First-principles data

| crystal | system | theory | remark | result |
|---|---|---|---|---|
| freestanding (-101)-oriented monoclinic HfO2 (P21/c) thin film with a thickness of 8 cation layers | with 3 adsorbed HCl per face in a 35 Å² surface unit cell | r²SCAN+rVV10 | not checked against measurements | mean cation Bader charge in cation layer 1 (counted from the surface, mean of both faces) 2.60 e; mean cation Bader charge in cation layer 2 (counted from the surface, mean of both faces) 2.66 e; mean cation Bader charge in cation layer 3 (counted from the surface, mean of both faces) 2.65 e; mean cation Bader charge in cation layer 4 (counted from the surface, mean of both faces) 2.65 e |
| unsupported 6-cation-layer (010) slab cleaved from ferroelectric o-Hf0.5Zr0.5O2 (Pca21) | polar c axis, alternating Hf and Zr planes, 1×2 supercell, clean surfaces | r²SCAN+rVV10 | not checked against measurements; it may have no barrier to the lower form; only metastable | mean cation Bader charge in cation layer 1 (counted from the surface, mean of both faces) 2.58 e; mean cation Bader charge in cation layer 2 (counted from the surface, mean of both faces) 2.66 e; mean cation Bader charge in cation layer 3 (counted from the surface, mean of both faces) 2.67 e |
| freestanding (-111)-oriented monoclinic ZrO2 (P21/c) thin film with a thickness of 5 cation layers | with 6 adsorbed H2O per face in a 44 Å² surface unit cell | r²SCAN+rVV10 | not checked against measurements | mean cation Bader charge in cation layer 1 (counted from the surface, mean of both faces) 2.68 e; mean cation Bader charge in cation layer 2 (counted from the surface, mean of both faces) 2.67 e; mean cation Bader charge in cation layer 3 (counted from the surface, mean of both faces) 2.68 e |